Calculated properties

rubidium tellurate (P2₁/c, #14); r2SCAN+rVV10; net moment: 0.00 μB/atom
LiHf₄Te₈ (C2/m, #12); r2SCAN; net moment: 0.00 μB/atom
Ca₃GeN (Pm3̄m, #221); r2SCAN; net moment: 0.11 μB/atom
Tb₂Ti₂O₅S₂ (I4/mmm, #139); r2SCAN+rVV10 (remark: 4f moments left out); net moment: 0.00 μB/atom
Fe₄AlSi₃ (R3, #146); r2SCAN; net moment: 0.68 μB/atom
PbTi(BO3)2 (R-3); r2SCAN; net moment: 0.00 μB/atom
KZnAs (P6₃/mmc, #194); r2SCAN; net moment: 0.00 μB/atom
scheelite-type yttrium arsenate (I4₁/a, #88); r2SCAN; net moment: 0.00 μB/atom
Nb₅Sb₄ (I4/m, #87); r2SCAN+rVV10; net moment: 0.00 μB/atom
příbramite (CuSbSe2) (Pnma); HSE06+D3; net moment: 0.00 μB/atom
MnZnGa (P63/mmc); r2SCAN+rVV10; net moment: 0.00 μB/atom
ZnZrNb2O8 (P2); r2SCAN; net moment: 0.00 μB/atom
Mg₃Ga₂S₆ (R3, #146); r2SCAN+rVV10; net moment: 0.00 μB/atom
YCrO4 (I41/a); r2SCAN+U (remark: the magnetic order is undecided); net moment: 0.00 μB/atom
tetragonal TmAgTe₂; r2SCAN (remark: 4f moments left out); net moment: 0.00 μB/atom
HgSn₂As₂ (C2/m, #12); r2SCAN+rVV10; net moment: 0.00 μB/atom
Ba3MgTa2O9 (P-3m1); r2SCANh; net moment: 0.00 μB/atom
SrSn3Se4 (Cmmm); r2SCAN; net moment: 0.00 μB/atom
Ti₂VIn (Cmcm, #63); r2SCAN (remark: the magnetic order is undecided); net moment: 0.00 μB/atom
AgCu₂SbTe₄ (I4̄, #82); HSE06; net moment: 0.00 μB/atom
Bi₂Si₃O₉ (P6₃/m, #176); r2SCAN; net moment: 0.00 μB/atom
SrAg₂Se₂ (P3̄m1, #164); r2SCAN; net moment: 0.00 μB/atom
La₄O₄SeS₂ (Amm2, #38); r2SCAN; net moment: 0.00 μB/atom
RbMg₄P₃ (R3̄m, #166); r2SCAN+rVV10; net moment: 0.00 μB/atom